{"formula": "Be3Zn3S5Se", "sg": "P3m1", "case": "+2% biaxial strain in the (0001) plane, other dimensions held", "xc": "GGA-PBEsol", "E_strained − E_unstrained [meV/atom]": 7.900, "mean in-plane normal stress in the tension-positive convention [GPa]": 3.542}